DFT results

We ran r2SCAN, without spin-orbit coupling, averaged at 300 K, over all directions on BeGa23Nb5PO48 (space group #8) and found that its average hole effective mass is 24.19 m_0.
When half-Heusler TiNiGe is calculated with PBEsol, the mean atomic volume is 14.6 Å^3/atom.
We ran r²SCAN on Ca5Y4Os3O18 (space group Pc) and found that its total magnetic moment per atom is 0.00 Bohr magnetons per atom.
We ran r2SCAN+rVV10 on Li2BeGeSe4 (space group #31) and found that its formation energy per atom is -0.89 eV/atom.
When the (001) surface of GeAsS3F (space group C2/m) is calculated with HSE06, as a correction to r2SCAN+rVV10 (remark: about 2.6 eV less on a face of like energy), the IP (HSE06, most stable facet) is 8.24 eV and the electron affinity χ calculated with HSE06 is 5.30 eV.
When Mn(TeO4)(TeO3) (space group P-3) is calculated with r2SCAN+U+rVV10, the modulus of rigidity is 22 GPa and the Young's modulus of elasticity is 55 GPa.
We ran HSE06 on Ca4(CN2)N2 (space group Pnma) and found that its calculated minimum direct band gap is 2.69 eV.
When ScInO3 (space group R3c) is calculated with HSE06, the calculated minimum direct band gap is 4.49 eV, the calculated energy gap including spin-orbit interaction is 4.48 eV, the crystallographic density D_x is 5.67 g/cm³ and the energy relative to the most stable decomposition products is 49 meV/atom.
When Al4As3P (space group #121) is calculated with r²SCAN, the mean atomic volume is 22.2 Å^3/atom.
When K6Li4Ba5Mg5H30 (space group #166) is calculated with r2SCAN+U ΔSCF, scaled to measurement, the estimated energy of the first Ce³⁺ 4f–5d absorption band is 1.98 eV.
We ran r2SCAN+rVV10 on Cs4KAu4Br (space group #123) and found that its crystallographic density D_x is 6.72 g/cm³ and its E_coh is 2.72 eV/atom.
We ran r²SCAN on the (001) surface of InAlCl4 (space group P212121) and found that its surface energy σ is 0.08 J m⁻².